Task: estimate the PBEsol result for the band of the Si-O stretch of O bonded to Mo and Si (mixed with the Mo-O stretch of O bonded to Mo and Si; one mode per cell) at the reacting site after the step O-Mo(NMe2)3* → O-MoH(NMe2)2* + MeN=CH2 (earlier: Mo(NMe2)4 binds at O-H and loses NMe2 as HNMe2) on (101)-oriented alpha-cristobalite SiO₂ with 4.9 Q3 Si-OH surface sites per nm² (A_cell = 1.6 nm²) (remark: not checked against measurements; the product may have lower forms; rough, from few k-points).
Answer: infrared intensity (per cell, summed over both in-plane directions) 220 km/mol

Task: estimate the PBEsol result for the band of the antisymmetric Ir-O stretch of O bonded to C and Ir (mixed with the C-C stretch of CH3 bonded to C; one mode per cell) at the reacting site after the step Si-H* + Ir(acac)3 → Si-Ir(acac)2* + Hacac on 2×1-reconstructed (100) face of silicon with one hydrogen atom chemisorbed on every dimer atom (A_cell = 1.2 nm²) (remark: not checked against measurements; the product may have lower forms).
Answer: infrared intensity (per cell, field normal to the surface) 0.1 km/mol